Formula  Space group  Case  Functional  Result
Si3GeSn2  P3m1  Sb substituting for Sn (site 1 of 4), 1 in 12  r2SCAN+SOC  DOS near EF (about ±0.4 eV) 0.193 states/eV per atom
ordered CaHf0.5Zr0.5Sb2  P2/m  neutral antisite antimony on the hafnium sublattice, 32-site supercell  MS-PBEl  DOS near EF (about ±0.4 eV) 0.244 states/eV per atom
Sc2VO5  I-4  -  PBEsol  DOS near EF (about ±0.4 eV) 0.275 states/eV per atom; spin polarization ratio near the Fermi energy 89.48 %; highest spin magnetic moment among all atomic sites 0.943 μ_B
MoAl12  Im-3  -  AM05  DOS near EF (about ±0.4 eV) 0.342 states/eV per atom